DFT results

Compound & Space group & Case & Theory & DOS near EF (about ±0.4 eV) [states/eV per atom] \\
\hline
Ca2InGaN2 & P4mm & - & r2SCAN & 0.097 \\
NbW2MoS8 & Imm2 & neutral S vacancy (VS) (site 2 of 4), 24-atom host supercell & HSE06+D3(BJ) & 0.114 \\